Calculated properties

GeO2 (amorphous), reaction Ge-O + NH3 → Ge-NH2 + H-O of one molecule with one Ge-O bond, single bond chosen as typical (1.76 Å), attacked Ge with O neighbours at 1.76/1.76/1.76/1.77 Å, leaving O linked to 2 Ge at 126° to the bond by r2SCAN on r2SCAN+rVV10 geometries (remark: barely checked against measurements; a learned potential made the glass; probably about 0.2 eV too low, to judge by coupled cluster on molecules; the highest of 2 saddles; includes a lasting rearrangement of the glass; a higher saddle may lie on the way) -> relative TS energy ΔE_TS (w.r.t. the gas-phase reactant and guest-free glass) 1.04 eV
GeSe2 (amorphous), reaction Ge-Se + HBr → Ge-Br + H-Se of one molecule with one Ge-Se bond, at one 2.51 Å bond picked as typical, with the attacked Ge bonded to 3 Se and 1 Ge, and the leaving Se to 3 Ge at angles of 105° and 111° to the bond by rev-vdW-DF2 on r2SCAN+rVV10 geometries (remark: barely checked against measurements; a learned potential made the glass; probably about 0.2 eV too low, to judge by coupled cluster on molecules; the highest of 2 saddles; a higher saddle may lie on the way) -> relative TS energy ΔE_TS (w.r.t. the gas-phase reactant and guest-free glass) 0.72 eV, ΔE‡ relative to the molecule's lowest minimum beside the bond 1.26 eV
GeS2 (amorphous), reaction S-S + HCl → S-Cl + H-S of one molecule with one S-S bond, single S–S bond (2.05 Å) chosen for a low TS energy, attacked S with 1 S and 1 Ge neighbours, leaving S with 1 S and 1 Ge neighbours at an angle of 100° to the bond by PBE0-D3(BJ) on r2SCAN+rVV10 geometries (remark: barely checked against measurements; a learned potential made the glass; probably about 0.2 eV too low, to judge by coupled cluster on molecules; the highest of 2 saddles; the attacked bond doesn't fully break) -> relative TS energy ΔE_TS (w.r.t. the gas-phase reactant and guest-free glass) 1.54 eV, ΔE‡ relative to the molecule's lowest minimum beside the bond 1.75 eV
β-phase Si3N4 (10-10) surface functionalized with NH2 at 4.5 groups/nm² and NH at 4.5 groups/nm², etch step (*N)3Si(NH2) + HCl(g) → (*N)2SiCl(NH2) + *NH (HCl breaking the Si-N back bond), cell area 1.32 nm² by HSE06-D3(BJ)//r2SCAN+rVV10 with a ωB97M-V cluster correction (remark: r2SCAN+rVV10 missed its lab check on barriers; a higher saddle may lie on the way; the saddle covers only a later part of the step) -> barrier height relative to the separated reactants 0.83 eV
trigonally bonded (sp²) a-BN, reaction B-N + HCl → B-Cl + H-N of one molecule with one B-N bond, for one 1.44 Å B–N bond chosen for its low-energy transition state, attacked B coordinated by 3 N, leaving N by 3 B, B–N–B angles 106° and 112° to that bond by PBE0-D3(BJ) on r2SCAN+rVV10 geometries (remark: barely checked against measurements; the glass is a bond-switching model; probably about 0.2 eV too low, to judge by coupled cluster on molecules; the highest of 2 saddles) -> relative TS energy ΔE_TS (w.r.t. the gas-phase reactant and guest-free glass) -0.45 eV
clean AlAs(110) surface, reaction Mg(C5H5)2(g) → MgC5H5* + C5H5* (dissociative adsorption; MgC5H5 goes to the As atom and C5H5 to the Al atom) at two bonded surface atoms (bare Al and bare As), 1.36 nm² supercell by RPBE//r2SCAN+rVV10 (remark: r2SCAN+rVV10 missed its lab check on barriers; the saddle covers only part of the step) -> transition state energy with respect to the isolated reactants 0.32 eV
a-Si:H (10% H, H12Si108 cell), reaction Si-H + NH3 → Si-NH2 + H2 of one molecule with one Si-H bond, attack on Si at one representative 1.5 Å bond, its nearest-neighbour distances being 1.50 Å to H and 2.35, 2.36 and 2.36 Å to Si, with the outgoing H attached to 1 Si by PBE0-D3(BJ) on r2SCAN+rVV10 geometries (remark: barely checked against measurements; a learned potential made the glass; some cells of the glass have a lower form; probably about 0.2 eV too low, to judge by coupled cluster on molecules; the highest of 2 saddles) -> relative TS energy ΔE_TS (w.r.t. the gas-phase reactant and guest-free glass) 1.38 eV
SrTiO3 (amorphous), reaction Ti-O + H2 → Ti-H + H-O of one molecule with one Ti-O bond, lowest identified by screening such bonds by r2SCAN+rVV10 (remark: barely checked against measurements; a learned potential made the glass; probably about 0.2 eV too low, to judge by coupled cluster on molecules; the search is unsure in glasses with a metal; reducing the cations instead may be far more favourable; the attacked bond doesn't fully break) -> relative TS energy ΔE_TS (w.r.t. the gas-phase reactant and guest-free glass) 0.73 eV
ZnSnO3 (amorphous), reaction Zn-O + H2 → Zn-H + H-O of one molecule with one Zn-O bond, one typical reaction site, bond length 1.99 Å, first shell of the attacked Zn: 4 O, of the leaving O: 4 Zn at 90°, 109° and 113° to the bond by PBE0-D3(BJ) on r2SCAN+rVV10 geometries (remark: barely checked against measurements; a learned potential made the glass; other bonds change too; probably about 0.2 eV too low, to judge by coupled cluster on molecules; the search is unsure in glasses with a metal; reducing the cations instead may be far more favourable; a higher saddle may lie on the way) -> relative TS energy ΔE_TS (w.r.t. the gas-phase reactant and guest-free glass) 1.79 eV
non-crystalline silicon oxycarbide containing 9 atom % C but no H (simulation cell Si42C10O64), reaction Si-O + H2S → Si-SH + H-O of one molecule with one Si-O bond, one site picked for a low-lying TS, d(Si–O) = 1.68 Å, ∠Si–O–Si = 125°, attacked Si bound to 3 O + 1 C, leaving O to 2 Si by r2SCAN on r2SCAN+rVV10 geometries (remark: barely checked against measurements; the glass is a bond-switching model; probably about 0.2 eV too low, to judge by coupled cluster on molecules) -> relative TS energy ΔE_TS (w.r.t. the gas-phase reactant and guest-free glass) 0.78 eV, ΔE‡ relative to the molecule's lowest minimum beside the bond 0.96 eV
amorphous ZrSiO4, reaction Si-O + NH3 → Si-NH2 + H-O of one molecule with one Si-O bond, at one 1.68 Å bond picked for a low product, with the attacked Si bonded to 4 O, and the leaving O to 1 Si and 2 Zr at angles of 101° and 129° to the bond by r2SCAN on r2SCAN+rVV10 geometries (remark: barely checked against measurements; a learned potential made the glass; other bonds change too; probably about 0.2 eV too low, to judge by coupled cluster on molecules; the search is unsure in glasses with a metal) -> relative TS energy ΔE_TS (w.r.t. the gas-phase reactant and guest-free glass) 1.70 eV
a-SiOCN containing 11 at.% H (Si40O40N18C10H14 cell), reaction Si-O + H2S → Si-SH + H-O of one molecule with one Si-O bond, attack on the Si of an SiO4 unit at one 1.63 Å bond chosen for a low saddle point, leaving O shared by 2 Si with a bridging angle of 144° by r2SCAN+rVV10 (remark: barely checked against measurements; the glass is a bond-switching model; probably about 0.2 eV too low, to judge by coupled cluster on molecules) -> relative TS energy ΔE_TS (w.r.t. the gas-phase reactant and guest-free glass) 0.90 eV, ΔE‡ relative to the molecule's lowest minimum beside the bond 1.53 eV
bare InN(0001)-2×2 surface with In adatoms, reaction Ga(C2H5)3(g) → Ga(C2H5)2* + C2H5* (dissociative adsorption; Ga(C2H5)2 goes to the In adatom and C2H5 to the In rest atom) at an adatom and the nearest rest atom (bare In and bare In), 1.30 nm² supercell by RPBE//r2SCAN+rVV10 (remark: r2SCAN+rVV10 missed its lab check on barriers; a barrierless path may exist; a lower path may exist; its electronic state is in doubt) -> transition state energy with respect to the isolated reactants 0.52 eV
adatom-reconstructed clean Si(111)-2×2, reaction PH2C(CH3)3(g) → PHC(CH3)3* + H* (dissociative adsorption; PHC(CH3)3 goes to the Si rest atom and H to the Si adatom) at an adatom and the nearest rest atom (bare Si and bare Si), 1.54 nm² supercell by RPBE//r2SCAN+rVV10 (remark: r2SCAN+rVV10 missed its lab check on barriers; the path was followed in a higher electronic state) -> transition state energy with respect to the isolated reactants 0.07 eV, ΔE‡_rev 1.16 eV
Hf2Si2O5N2 (amorphous), reaction Hf-N + H2 → Hf-H + H-N of one molecule with one Hf-N bond, attack at the Hf of one HfO5N3 unit, 2.46 Å bond taken as typical, leaving N attached to 1 Si and 3 Hf at 94°, 94° and 127° to this bond by r2SCAN+rVV10 (remark: barely checked against measurements; a learned potential made the glass; probably about 0.2 eV too low, to judge by coupled cluster on molecules; the search is unsure in glasses with a metal; a higher saddle may lie on the way) -> relative TS energy ΔE_TS (w.r.t. the gas-phase reactant and guest-free glass) 2.04 eV, ΔE‡ relative to the molecule's lowest minimum beside the bond 1.04 eV
a-AlOF, ligand transfer F* + HCOOH → HCOO* + HF, which hands HCOO to a top Al atom (originally bonded to 4 F and 2 O), 1.39 nm² supercell by r2SCAN+rVV10 (remark: this method missed its lab check on barriers; a higher saddle may lie on the way; one site of one small amorphous model; the barrier may be largely the molecule's release from another site; the starting site has a lower form) -> TS energy relative to separated reactants 0.27 eV, barrier for the reverse step, starting from an intermediate 0.68 eV